{"compound": "(10-10)-oriented AlN whose outermost Al atoms each carry one NH2 and whose outermost N atoms each carry one H", "system": "C atom (in C5H5Mg; bonded to H and 2 C; one of 2 alike) of the adsorbed product of the step N-H* + MgCp2 → N-Mg(C5H5)* + CpH, coverage 1.08 × 10¹⁴ cm⁻²", "method": "r²SCAN ΔSCF on r²SCAN+rVV10 geometries", "remark": "its lab check passed, but had no case like this; the product may have lower forms", "core-level C 1s binding energy (from the vacuum level of the adsorbate-free surface, calibrated to one measured line) [eV]": 288.35}
{"compound": "hydroxylated monoclinic HfO2(-111), with 2.3 terminal OH and 2.3 bridging OH per nm²", "system": "C atom (in C5H12CuSi; bonded to 2 H, C and Cu) of the adsorbed product of the step O-H* + Cu(hfac)(vtms) → O-Cu(vtms)* + Hhfac (vtms = vinyltrimethylsilane), coverage 0.76 per nm²", "method": "r²SCAN ΔSCF on r²SCAN+rVV10 geometries", "remark": "its lab check passed, but had no case like this; the product may have lower forms", "core-level C 1s binding energy (from the vacuum level of the adsorbate-free surface, calibrated to one measured line) [eV]": 289.83}
{"compound": "silanol-terminated SiO2 (α-cristobalite, (101) face) with 4.9 single ≡Si–OH sites per nm²", "system": "C atom (in CH6AlN2; bonded to 3 H and Al) of the adsorbed product of the step O-AlMe2* + N2H4 → O-AlMe(NHNH2)* + CH4 (earlier: AlMe3 monomer binds at O-H and loses Me as CH4), coverage 0.61 × 10¹⁴ cm⁻²", "method": "r²SCAN ΔSCF on r²SCAN+rVV10 geometries", "remark": "its lab check passed, but had no case like this; the product may have lower forms", "core-level C 1s binding energy (from the vacuum level of the adsorbate-free surface, calibrated to one measured line) [eV]": 289.32}
{"compound": "dimerized Si(100) (2×1) with a monolayer of F, one on each dimer atom", "system": "C atom (in C2H6N; bonded to 3 H and N; one of 2 alike) of reacted ZrCp(NMe2)3 (split into C9H17FN2Zr (with F from the slab, on F) and C2H6N (on Si)), coverage 0.85 × 10¹⁴ cm⁻²", "method": "PBEsol ΔSCF on r²SCAN+rVV10 geometries", "remark": "its lab check passed, but had no case like this; other products may be lower", "core-level C 1s binding energy (from the vacuum level of the adsorbate-free surface, calibrated to one measured line) [eV]": 290.95}
{"compound": "bare (110) surface of rutile TiO2", "system": "C atom (in C6H14N; bonded to 3 H and C; one of 4 alike) of the adsorbed product of the step SiH3(NiPr2) → SiH3* + NiPr2*, coverage 0.87 × 10¹⁴ cm⁻²", "method": "r²SCAN ΔSCF on r²SCAN+rVV10 geometries", "remark": "its lab check passed, but had no case like this; the product may have lower forms", "core-level C 1s binding energy (from the vacuum level of the adsorbate-free surface, calibrated to one measured line) [eV]": 289.94}
{"compound": "bare (111)-oriented iridium surface", "system": "C atom (bonded to H and 2 C) of intact adsorbed HfCp(NMe2)3, coverage 0.98 × 10¹⁴ cm⁻²", "method": "RPBE ΔSCF on r²SCAN+rVV10 geometries", "remark": "its lab check passed, but had no case like this; partly dissociated, with a bond stretched by over 18%", "core-level C 1s binding energy (from the Fermi level, calibrated to one measured line) [eV]": 283.76}
{"compound": "clean InAs(110) surface", "system": "C atom (in C2H5Zn; bonded to 3 H and C) of the adsorbed product of the step ZnEt2 → ZnEt* + Et*, coverage 0.64 × 10¹⁴ cm⁻²", "method": "PBEsol ΔSCF on r²SCAN+rVV10 geometries", "remark": "its lab check passed, but had no case like this; the product may have lower forms", "core-level C 1s binding energy (from the vacuum level of the adsorbate-free surface, calibrated to one measured line) [eV]": 289.57}
{"compound": "bare (111)-oriented copper surface", "system": "C atom (bonded to 3 H and N; one of 4 alike) of intact adsorbed Zr(NEtMe)4, coverage 0.67 × 10¹⁴ cm⁻²", "method": "PBEsol ΔSCF on r²SCAN+rVV10 geometries", "remark": "its lab check passed, but had no case like this", "core-level C 1s binding energy (from the Fermi level, calibrated to one measured line) [eV]": 285.21}
{"compound": "pristine α-Al2O3(0001)", "system": "C atom (bonded to 2 H, N and C; 2.9 Å above the adsorbate-free surface's top heavy atom; one of 4 alike) of intact adsorbed Ta(NtBu)(NEt2)3, coverage 0.73 × 10¹⁴ cm⁻²", "method": "r²SCAN ΔSCF on r²SCAN+rVV10 geometries", "remark": "its lab check passed, but had no case like this; partly dissociated, with a bond stretched by over 18%", "core-level C 1s binding energy (from the vacuum level of the adsorbate-free surface, calibrated to one measured line) [eV]": 290.32}
{"compound": "clean MgO(100) surface", "system": "C atom (bonded to 2 H, C and Al; one of 3 alike) of intact adsorbed AlEt3, coverage 0.71 × 10¹⁴ cm⁻²", "method": "HSE06 ΔSCF on r²SCAN+rVV10 geometries", "remark": "its lab check passed, but had no case like this", "core-level C 1s binding energy (from the vacuum level of the adsorbate-free surface, calibrated to one measured line) [eV]": 287.69}
{"compound": "β-Si3N4(0001) termination carrying 6.0 OH + 6.0 NH per nm²", "system": "C atom (bonded to 3 H and C; C-C 1.54 Å) of intact adsorbed AlEt3, coverage 0.67 × 10¹⁴ cm⁻²", "method": "r²SCAN ΔSCF on r²SCAN+rVV10 geometries", "remark": "its lab check passed, but had no case like this; the surface is metastable, as it has a lower form", "core-level C 1s binding energy (from the vacuum level of the adsorbate-free surface, calibrated to one measured line) [eV]": 289.17}
{"compound": "H:Si0.5Ge0.5(100)-(2×1) with both atoms of every dimer singly H-terminated", "system": "C atom (in CH3O; bonded to 3 H and O) of reacted HCHO (turned into CH3O (with H from the slab, on Si)), coverage 0.82 × 10¹⁴ cm⁻²", "method": "PBEsol ΔSCF on r²SCAN+rVV10 geometries", "remark": "one random arrangement of the alloy; other products may be lower", "core-level C 1s binding energy (from the vacuum level of the adsorbate-free surface, calibrated to one measured line) [eV]": 290.78}
{"compound": "bare (0001)-oriented titanium surface", "system": "C atom (in C2H3O; bonded to 3 H and C) of reacted acetic acid (split into C2H3O (on Ti) and OH (on Ti)), coverage 0.84 × 10¹⁴ cm⁻²", "method": "PBEsol ΔSCF on r²SCAN+rVV10 geometries", "remark": "its lab check passed, but had no case like this; other products may be lower", "core-level C 1s binding energy (from the Fermi level, calibrated to one measured line) [eV]": 285.03}
{"compound": "amorphous InGaZnO4 bearing 6.9 OH groups per square nanometer", "system": "C atom (bonded to 3 H and In; C-In 2.20 Å) of intact adsorbed (3-dimethylaminopropyl)dimethylindium, coverage 0.86 × 10¹⁴ cm⁻²", "method": "r²SCAN ΔSCF on r²SCAN+rVV10 geometries", "remark": "its lab check passed, but had no case like this; one small patch, and a learned potential made the glass; the surface is metastable, as it has a lower form; partly dissociated, with a bond stretched by over 18%; a bond of the surface opens", "core-level C 1s binding energy (from the vacuum level of the adsorbate-free surface, calibrated to one measured line) [eV]": 288.31}
{"compound": "hydroxylated bixbyite In2O3(111) surface with 3.4 bridging OH groups per nm²", "system": "C atom (in CHO2; bonded to H and 2 O) of reacted HCOOH (split into CHO2 (on In) and H (on O)), coverage 0.56 × 10¹⁴ cm⁻²", "method": "r²SCAN ΔSCF on r²SCAN+rVV10 geometries", "remark": "other products may be lower; less sure, as electrons probably drifted into a level that the hole pulls down", "core-level C 1s binding energy (from the vacuum level of the adsorbate-free surface, calibrated to one measured line) [eV]": 293.06}
{"compound": "amorphous Ta2O5 bearing 4.7 OH groups per square nanometer", "system": "C atom (in C9H24N3Zr; bonded to 2 H, N and C; one of 3 alike) of the adsorbed product of the step O-H* + Zr(NEtMe)4 → O-Zr(NEtMe)3* + HNEtMe, coverage 0.79 × 10¹⁴ cm⁻²", "method": "r²SCAN ΔSCF on r²SCAN+rVV10 geometries", "remark": "its lab check passed, but had no case like this; one small patch, and a learned potential made the glass; the surface is metastable, as it has a lower form; the product may have lower forms", "core-level C 1s binding energy (from the vacuum level of the adsorbate-free surface, calibrated to one measured line) [eV]": 290.06}
{"compound": "bare Ge(100) in the p(2×2) buckled-dimer reconstruction", "system": "C atom (in C8H24N4Ta; bonded to 3 H and N; one of 8 alike) of reacted Ta(NMe2)5 (split into C8H24N4Ta (on Ge) and C2H6N (on Ge)), coverage 0.78 × 10¹⁴ cm⁻²", "method": "HSE06 ΔSCF on r²SCAN+rVV10 geometries", "remark": "its lab check passed, but had no case like this; other products may be lower", "core-level C 1s binding energy (from the vacuum level of the adsorbate-free surface, calibrated to one measured line) [eV]": 291.02}
{"compound": "beta-Ga2O3 (010) (clean surface)", "system": "C atom (bonded to 3 H and Si; one of 3 alike) of intact adsorbed SiMe3(NMe2), coverage 0.73 × 10¹⁴ cm⁻²", "method": "r²SCAN ΔSCF on r²SCAN+rVV10 geometries", "remark": "its lab check passed, but had no case like this; the surface is metastable, as it has a lower form", "core-level C 1s binding energy (from the vacuum level of the adsorbate-free surface, calibrated to one measured line) [eV]": 290.10}
{"compound": "clean RuAl(110) surface", "system": "C atom (bonded to H, 2 C and Pt, and to Al of the surface) of intact adsorbed Pt(MeCp)Me3, coverage 1.00 × 10¹⁴ cm⁻²", "method": "r²SCAN ΔSCF on r²SCAN+rVV10 geometries", "remark": "its lab check passed, but had no case like this; partly dissociated, with a bond stretched by over 18%; at best metastable, as a reacted form is lower", "core-level C 1s binding energy (from the Fermi level, calibrated to one measured line) [eV]": 283.65}
{"compound": "adsorbate-free 4H-SiC(11-20) surface", "system": "C atom (bonded to 3 H and C; one of 2 alike) of intact adsorbed acetylacetone (enol), coverage 0.93 × 10¹⁴ cm⁻²", "method": "HSE06 ΔSCF on r²SCAN+rVV10 geometries", "remark": "at best metastable, as a reacted form is lower", "core-level C 1s binding energy (from the vacuum level of the adsorbate-free surface, calibrated to one measured line) [eV]": 289.49, "core-level C 1s binding-energy shift (relative to the substrate's own line) [eV]": 1.59}
{"compound": "hydroxylated monoclinic ZrO2(-111), with 4.5 bridging OH per nm²", "system": "C atom (in C2H6Ga; bonded to 3 H and Ga; one of 2 alike) of the adsorbed product of the step O-H* + GaMe3 → O-GaMe2* + CH4, coverage 0.75 per nm²", "method": "HSE06 ΔSCF on r²SCAN+rVV10 geometries", "remark": "its lab check passed, but had no case like this; the product may have lower forms", "core-level C 1s binding energy (from the vacuum level of the adsorbate-free surface, calibrated to one measured line) [eV]": 288.41}
{"compound": "bare (110)-oriented tantalum surface", "system": "C atom (in C2H5Ga; bonded to 2 H, C and Ga) of reacted GaEt3 (split into C2H5Ga (on Ta), C2H5 (on Ta), C2H4 (on Ta) and H (on Ta)), coverage 0.81 × 10¹⁴ cm⁻²", "method": "PBEsol ΔSCF on r²SCAN+rVV10 geometries", "remark": "its lab check passed, but had no case like this; other products may be lower; a charge-transfer final state, so the main line may lie higher", "core-level C 1s binding energy (from the Fermi level, calibrated to one measured line) [eV]": 283.98}
{"compound": "(2×2) phase of fcc-site O on Pt(111) at 1/4 ML coverage", "system": "C atom (in C9H9O3Ru; bonded to 2 H and C, and to Pt of the surface) of the adsorbed product of the step Ru(dmbd)(CO)3 → C9H9O3Ru* + H* (Ru(dmbd)(CO)3 dissociates at a C-H bond of one of the diene's methyls; dmbd = 2,3-dimethylbutadiene), coverage 0.94 × 10¹⁴ cm⁻²", "method": "PBEsol ΔSCF on r²SCAN+rVV10 geometries", "remark": "its lab check passed, but had no case like this; the program warned about the relaxation's electronic state; the product may have lower forms", "core-level C 1s binding energy (from the Fermi level, calibrated to one measured line) [eV]": 283.35}
{"compound": "(0001)-oriented hexagonal La2O3 with a hydroxylated surface carrying 10.0 OH sites per nm²", "system": "C atom (in CHO2; bonded to H and 2 O) of reacted HCOOH (split into CHO2 (on La) and H (on O)), coverage 0.83 × 10¹⁴ cm⁻²", "method": "r²SCAN ΔSCF on r²SCAN+rVV10 geometries", "remark": "its lab check passed, but had no case like this; one of several forms of this termination; the surface is metastable, as it has a lower form; other products may be lower; a little less sure, as it converged slowly", "core-level C 1s binding energy (from the vacuum level of the adsorbate-free surface, calibrated to one measured line) [eV]": 291.98}
{"compound": "bare Ru(0001)", "system": "C atom (bonded to O and Cr; one of 3 alike) of intact adsorbed Cr(CO)6, coverage 0.99 per nm²", "method": "r²SCAN ΔSCF on r²SCAN+rVV10 geometries", "remark": "its lab check passed, but had no case like this; at best metastable, as a reacted form is lower", "core-level C 1s binding energy (from the Fermi level, calibrated to one measured line) [eV]": 286.09}
{"compound": "bare (111)-oriented rhodium surface", "system": "C atom (in CO; bonded to O, and to 3 Rh of the surface) of reacted Cr(CO)6 (split into C4CrO4 (on Rh) and 2 × CO (on Rh)), coverage 1.01 × 10¹⁴ cm⁻²", "method": "PBEsol ΔSCF on r²SCAN+rVV10 geometries", "remark": "its lab check passed, but had no case like this; other products may be lower", "core-level C 1s binding energy (from the Fermi level, calibrated to one measured line) [eV]": 285.39}
{"compound": "bare (111)-oriented aluminum surface", "system": "C atom (in CH3; bonded to 3 H, and to Al of the surface) of the adsorbed product of the step AlMe2(OiPr) → AlMe(OiPr)* + Me*, coverage 0.91 × 10¹⁴ cm⁻²", "method": "RPBE ΔSCF on r²SCAN+rVV10 geometries", "remark": "its lab check passed, but had no case like this; the product may have lower forms", "core-level C 1s binding energy (from the Fermi level, calibrated to one measured line) [eV]": 283.22}
{"compound": "bare diamond(100), with symmetric dimers (2×1)", "system": "surface C atom (bonded to 3 C, and to N of the adsorbate; 0.1 Å above the adsorbate-free surface's top heavy atom) beside reacted Hf(NMe2)4 (split into C8H23HfN4 (on C) and H (on C)), coverage 0.99 × 10¹⁴ cm⁻²", "method": "HSE06 ΔSCF on r²SCAN+rVV10 geometries", "remark": "its lab check passed, but had no case like this; other products may be lower", "core-level C 1s binding energy (from the vacuum level of the adsorbate-free surface, calibrated to one measured line) [eV]": 291.23, "core-level C 1s binding-energy shift (relative to the substrate's own line) [eV]": 0.23}
{"compound": "bare W(110)", "system": "C atom (bonded to O and Ru, and to 2 W of the surface) of intact adsorbed RuCpEt(CO)2, coverage 0.88 per nm²", "method": "PBEsol ΔSCF on r²SCAN+rVV10 geometries", "remark": "its lab check passed, but had no case like this", "core-level C 1s binding energy (from the Fermi level, calibrated to one measured line) [eV]": 284.91}
{"compound": "clean GaN(10-10) surface", "system": "C atom (bonded to H and 2 C; C-C 1.38 to 1.43 Å) of intact adsorbed Pt(MeCp)Me3, coverage 1.01 × 10¹⁴ cm⁻²", "method": "HSE06 ΔSCF on r²SCAN+rVV10 geometries", "remark": "its lab check passed, but had no case like this; partly dissociated, with a bond stretched by over 18%; at best metastable, as a reacted form is lower", "core-level C 1s binding energy (from the vacuum level of the adsorbate-free surface, calibrated to one measured line) [eV]": 289.22}